According to HSEsol, an InVC2(11-20) slab [R3m] (8.5-Å-thick slab) has a valence band maximum below the vacuum level of 4.50 eV. According to PBEsol, an ordered PbS0.5Se0.5(11-20) slab [P3m1] (6.3-Å-thick slab) has a valence band maximum below the vacuum level of 4.64 eV.